DFT results

HfZrO4 (Pmmn), neutral Zr-on-Hf antisite, 48-atom cell / HSE / calculated largest gap near E_F 5.819 eV / calculated energy separation between the highest filled and lowest empty states 5.819 eV
rock-salt ZrN (Fm-3m), S substituting for N, 1 in 16 / SevenNet-l3i5 (machine-learned potential) / energy of substitution 1.57 eV
InGa₂AlO₆ (#8), neutral v(O) (next to 1 Ga and 2 In), 30-atom supercell, referenced to the pure elements / SevenNet-l3i5 (machine-learned potential) / defect formation enthalpy ΔH_f 1.79 eV
alpha-Ga2O3 (R-3c), (0001) surface, 9.0 Å film / r2SCAN+rVV10 / EA 3.59 eV [expt.: Ga2O3 (β): electron affinity = 4 eV (bulk)]